formula, system, method, remark, "minimum removal energy over the sites sampled, any ligands coming from the surface [eV]"
"Si(111), with one F on each top Si atom, after adsorbing 3.5 F per nm²", "removal of one surface atom as SiF2(g), 1.15 nm² cell", HSE06//r2SCAN+rVV10, "not checked against measurements; a rebuilt layer, which a real surface needn't reach; an upper bound", 1.95